Computed values

Formula, Symmetry, System, Functional, Remark, Result
NH2-terminated α-cristobalite SiO2(101) (4.9 NH2/nm²), -, "band of the antisymmetric Si-C stretch of CH3 bonded to Si (mixed with the rock of CH3 bonded to Si; symmetric Si-N stretch of NH bonded to two Si; the higher in wavenumber of 2 such; one mode per cell) at the reacting site after the step N-H* + SiMe3(NMe2) → N-SiMe3* + HNMe2, 1.6 nm² cell", r2SCAN+rVV10, not checked against measurements; one of several forms of this termination; the product may have lower forms, out-of-plane IR intensity per cell 0.0 km/mol
wurtzite Al0.83Sc0.17N with La on 8.33% of the cation sites, -, "stress-free, one quasi-random Al36Sc8La4N48 cell, single domain", DFT-LDA, not checked against measurements, "stress-form piezoelectric constant (e33) 2.30 C m⁻²; stress-form piezoelectric constant (e31) -0.70 C m⁻²; stress-form piezoelectric constant (e15) -0.46 C m⁻²; e31,f -1.85 C m⁻²"
hydrogenated amorphous silicon carbonitride (SiCN:H) with 39% H (modelled as Si36N22C28H54), -, "one Ne atom, at one cell's bottleneck, in a ring of 12 Si, 5 C and 7 N atoms, centred 1.75 Å from the nearest atom of the undisturbed glass, closest contact Ne to H 2.01 Å", r2SCAN+rVV10, not checked against measurements; the glass is a bond-switching model, "permeation barrier (highest point on the lowest-barrier path through the glass, relative to the free gas) 0.66 eV; Ea for diffusion (highest transition state on the easiest route through the glass vs. the most stable site) 0.79 eV; zero-point energy correction to the permeation barrier 0.03 eV"
β-trisilicon tetranitride, -, "chromium at the silicon position, charge -1, spin 3/2, about Cs symmetry, nucleus: Si with 4 N at 1.68 to 1.74 Å, 3.1 Å from the atom with the most spin", HSE06 hybrid DFT, the isotropic part lacks core polarization, smallest-magnitude principal value of the ²⁹Si hyperfine tensor -3.73 MHz; median-magnitude eigenvalue of A(²⁹Si) -4.40 MHz; ²⁹Si A-tensor eigenvalue of greatest magnitude -5.87 MHz
adsorbed AlCl3F on Al/Ir-terminated IrAl(110), -, -, rev-vdW-DF2, "this method missed its lab check; some starts fell apart, so it may be short-lived", "ΔEf [Al(s), HCl(g), HF(g), H2(g) reference] -6.02 eV"
the reaction cyclo[CH(SiI2)CHCHCHCH]* → (Cp)* + SiI2* on Si-terminated NbSi2(10-12), -, -, harmonic transition-state theory on rev-vdW-DF2, this method missed its lab check on barriers; the surface itself rearranges; further bonds break past the saddle, "common logarithm of the rate constant of the back reaction in s⁻¹ per site, at 300 °C and unit coverages 6.6"
adsorbed NO on Al/Ni-terminated NiAl(110), -, -, detailed balance with unit sticking on rev-vdW-DF2, this method missed its lab check on binding energies, log10(k_des/s⁻¹) at 200 °C -4.4; log10(k_des/s⁻¹) at 300 °C -0.8; log10(k_des/s⁻¹) at 400 °C 1.8
bare copper(111), -, "reaction C4H9S* → C4H8 + SH* at a full inhibitor layer of butanethiol (bound by BuSH → C4H9S* + ½ H2; 6.1 per nm²), 1.48 nm² cell", RPBE//r2SCAN+rVV10, r2SCAN+rVV10 missed its lab check on layers' densities and losses, reaction energy with products at infinite separation -0.13 eV
β-gallium sesquioxide, -, "silver at the gallium position, on the Ga site with 6 O neighbours at a mean 2.00 Å, net spin 1 μB at charge +1 and 2 μB at charge 0", HSE06 hybrid DFT, such values missed their lab check, emission FWHM at 0 K for electron capture in charge state +1 0.58 eV
elemental barium (Ba), #63, "r2SCAN structure, axes a < c < b", DFT (PBEsol), the structure isn't fully relaxed; the lattice has imaginary phonons at 295 K in one or more functionals, "ρλ along the a axis at constant λ 30.8 ×10⁻¹⁶ Ω m²; ρλ along the b axis at constant λ 35.7 ×10⁻¹⁶ Ω m²; (ρ₀λ)_c, constant mean free path 32.7 ×10⁻¹⁶ Ω m²; ρλ product (constant mean free path, from the direction-averaged conductivity) 33.0 ×10⁻¹⁶ Ω m²"
"interstitial hydrogen near the SiO2-on-Si0.5Ge0.5(001) interface, Si0.5Ge0.5 strained to Si", -, "0.4 Å into the amorphous SiO2 from interface 1, bonded to 1 Si at charge +1, bonded to 1 Si at charge -1", HISS, one site in one model; includes a wider rearrangement of the stack; the same calculation in HSE06 missed its lab check, "Et − Ev (+1/-1), Si0.5Ge0.5 0.78 eV"
amorphous 2:1:1 indium-gallium-zinc oxide, -, "Zn atom (bonded to 4 O at 1.89 to 2.07 Å), defect-free, quenched sample 2", r2SCAN with semicore states, such values missed their lab check; a learned potential made the glass, ⁶⁷Zn quadrupolar coupling constant C_Q -14.9 MHz
nickel disilicide (NiSi2), #225, germanium at the nickel position, r2SCAN meta-GGA, not checked against measurements; the real crystal may never be dilute in its defects, "defect formation energy relative to the lowest-energy Ge site at the Ni-rich limit where a native defect becomes spontaneous 2.83 eV; defect formation energy relative to the lowest-energy Ge site at the Si-rich limit where a native defect becomes spontaneous 0.58 eV; E_f − E_f,min for Ge sites at mid-range chemical potentials 1.71 eV"
crystalline Si(001) with a nitrided SiO2 overlayer, -, "Si atom (bonded to 1 H at 1.63 Å, 1 O at 1.64 Å and 2 Si at 2.33 Å; bonded to the added H; 1.3 Å into the Si from the interface) at a regular Si-Si bond with added H (charge +1; 1.2 Å into the Si from the interface) in a stack", HSE06 hybrid DFT, one small model of the interface, IAO partial charge on Si in the ground state 0.76 e
zirconium trialuminide (Al3Zr), #139, "cobalt at the aluminum position, the 4d Al site, D023 structure", r2SCAN meta-GGA, it's magnetic in only some functionals, "Ω_rel (supercell size: 200 sites) -3.5 Å^3; separation between the defect atom and its nearest Al neighbour 2.77 Å; QTAIM charge of the Co defect atom -0.83 e; on-site magnetic moment of the Co point defect, component along the net moment of the supercell 1.70 μ_B"
amorphous HfO2 with a surface OH density of 6.7 nm⁻², -, "surface Hf atom (bonded to 6 O, and to Cl of the adsorbate; 1.4 Å below the adsorbate-free surface's top heavy atom) beside reacted MoOCl4 (split into Cl3MoO (on O) and Cl (on Hf)), coverage 0.84 per nm²", PBEsol ΔSCF on r2SCAN+rVV10 geometries, "its lab check passed, but had no case like this; one small patch, and a learned potential made the glass; its calibration, in a metal, may not carry over; other products may be lower; less sure for a transition metal in a compound", BE(Hf 4f7/2) relative to E_vac of the surface prior to adsorption (single-line experimental calibration) 20.88 eV
gaseous [LiBr]2, -, -, PBE0-D3(BJ), -, d_Li-Br (central atom-ligand bond) 2.346 Å; intrinsic atomic orbital charge on the central Li 0.80 e; Bader partial charge on the Li centre 0.90 e; internuclear distance between the central atoms 2.657 Å
reaction Pt(CH3)3Cp(g) + 2 H2(g) → Pt(s) + CpH(g) + 3 CH4(g), -, -, RPBE//rev-vdW-DF2, "this method missed its lab check, putting depositions too far uphill", "electronic energy change of the reaction, ΔE -3.58 eV; ΔrG at 200 °C, pi = 1 bar for every gas -3.97 eV; ΔrG at 300 °C, pi = 1 bar for every gas -4.09 eV; ΔrG at 400 °C, pi = 1 bar for every gas -4.20 eV"
the gas-phase dissociative ionization e⁻ + SbCl2(OEt) → SbCl2 + OEt⁺ (rearranged) + 2 e⁻, -, -, PBE0-D3(BJ)//ωB97X-D3(BJ), not checked against measurements, thermochemical threshold at 0 K 9.33 eV
"Si(100)-(2×1), with one Cl on each dimer atom", -, "C atom (in C2HF3O2; bonded to 3 F and C) of reacted CF3COOH (inserted into a surface Si-Si bond), coverage 0.85 per nm²", r2SCAN+rVV10, other products may be lower, shortest C–F bond length 1.33 Å; largest bonded C–F distance 1.35 Å; r(C-C) 1.53 Å; vertical distance above the highest heavy atom of the adsorbate-free surface 0.9 Å
"amorphous Si46N32C26H28 (SiCN:H, [H] = 21 at.%)", -, "one Ar atom, at one cell's bottleneck, in a ring of 8 Si, 4 C and 4 N atoms, centred 1.57 Å from the nearest atom of the undisturbed glass, closest contact Ar to H 2.12 Å, at the transition state", r2SCAN+rVV10, the glass is a bond-switching model, rigid-host harmonic ω_max of the guest 290 1/cm; 2nd highest harmonic frequency of the guest (host atoms fixed) 140 1/cm
the reaction Al(EtCp)Cl2* → Al(EtCp)Cl* + Cl* on Al-terminated RuAl(100), -, -, r2SCAN+rVV10//rev-vdW-DF2, this method puts whole depositions too far uphill, reaction energy with each species adsorbed separately 0.35 eV
OH-terminated amorphous Ta2O5 (4.7 OH nm⁻²), -, "tetrakis(dimethylamido)hafnium adsorbed on a full inhibitor layer of aniline (bound by aniline + OH* → C6H6N* + H2O; 3.9 per nm²), 1.27 nm² cell", transition-state theory on HSE06-D3(BJ)//r2SCAN+rVV10, not checked against measurements; one patch of a glass that a learned potential made; the slab has a lower form; with estimated vibrations, Arrhenius Ea for molecular desorption at 250 °C 0.70 eV; log10(k_des/s⁻¹) for molecular desorption at 150 °C 10.7; log10(k_des/s⁻¹) for molecular desorption at 250 °C 12.3
S atom loss on electron ionization of gaseous CrS3 leaving a rearranged CrS2⁺ cation and 2 free electrons, -, -, r2SCAN-D4//ωB97X-D3(BJ), not checked against measurements, thermochemical threshold at 0 K 10.69 eV